First-principles data

- TiW [P4/mmm]: MACE-MPA-0 (machine-learned potential) ΔE relative to the Fd-3m configuration 121.9 meV atom⁻¹
- NbW [Cmmm, No. 65]: RPA@r²SCAN ΔE relative to the Fd-3m configuration 18.36 meV atom⁻¹
- TaNb [P4/nmm, No. 129]: RPA@r²SCAN ΔE relative to the Fd-3m configuration 2.822 meV atom⁻¹